Within DD-PBE0 on HSE06 geometries, the Mg–Hf complex (Mg_{Al}–Hf_{Al}) in theta-Al2O3 (charge -1, spin 1/2, on the Al site with 6 O at a mean 1.93 Å and the Al site with 6 O at a mean 1.93 Å, about C1 symmetry, nucleus: Al with 6 O at 1.82 to 1.94 Å, 3.04 Å from the atom with the most spin) (remark: the sign means little, as η is near 1) is found to have a quadrupole coupling eQVzz/h of ²⁷Al of -3.14 MHz.

The vacancy–Zr complex (V_{N}–Zr_{Al}) in AlN (charge -1, spin 1/2, about Cs symmetry, nucleus: Al with 3 N at 1.91 to 1.95 Å, 2.75 Å from the atom with the most spin) was studied in r²SCAN on HSE06 geometries, where its quadrupole coupling eQVzz/h of ²⁷Al equals -7.83 MHz and its net spin on the atom (in its Voronoi cell) equals 0.055 electrons.